HSE06 predicts that a regular Si-Si bond with added Cl near the interface of SiO2 on Si(001) (model 2) (1.9 Å into the Si from interface 1) (remark: one site in one model; the defect moves or rebonds away from this site; its rebonding leaves an atom further out short of a bond; this method missed its lab check) has an isotropic HFCC (29Si) of the atom with the largest spin population, charge state 0 of -244.0 MHz.

HSE06 gives Si_C near the SiO2/4H-SiC polar-face interfaces (model 3) (4H-SiC(000-1) C face against SiO2, interface 2, 0.5 Å into the 4H-SiC, 4 Si nearest neighbours) (remark: one site in one model; this method missed its lab check) an isotropic HFCC (29Si) of the atom with the largest spin population, charge state +1 of -6.5 MHz.

HSE06 gives an O vacancy near the interface of HfO2/SiO2 on Si(001) (model 2) (in amorphous HfO2, 1.1 Å away from interface 3, which is the second interface between SiO2 and HfO2, with 2 bonds to Hf and 1 to Si) (remark: one site in one model; this method missed its lab check) an isotropic HFCC (29Si) of the atom with the largest spin population, charge state +1 of -623.9 MHz.